MACE-MPA-0 (machine-learned potential) gives the (001) surface of CaNi4Sn6 (space group I-42m) (9.4 Å film) a surface energy of 0.58 J/m². SevenNet-0 (machine-learned potential) predicts that the NaBGeO₄ (100) surface (space group I4̄) (9.6 Å film) has a surface energy of 1.26 J/m². HSE06 predicts that the intermetallic CsNa₂Bi (101̄1) surface (space group P3̄m1) (8.9 Å film) has a surface energy of 0.26 J/m². BEEF-vdW predicts that the (101̄0) surface plane of hafnium titanium germanide HfTiGe (space group P6̄2m) (6.1 Å film) (remark: doubtful: it includes the strain energy of another functional's geometry) has a surface energy of 2.31 J/m². BLYP predicts that the Pd₈Si₂P (110) surface (space group C2/m) (11.6 Å film) (remark: doubtful: it includes the strain energy of another functional's geometry) has a surface energy of 0.92 J/m². PET-OMat-S (machine-learned potential) predicts that the (101) surface of MnAl (space group P4/mmm) (6.4 Å film) has a surface energy of 1.67 J/m². GGA-PBEsol gives the (110) surface of Y2PtIn (space group P4/mmm) (7.5 Å film) a surface energy of 1.10 J/m². GGA-PBEsol predicts that the (100) surface plane of barium calcium telluride BaCaTe₄ (space group P4/nbm) (10.3 Å film) has a surface energy of 0.45 J/m².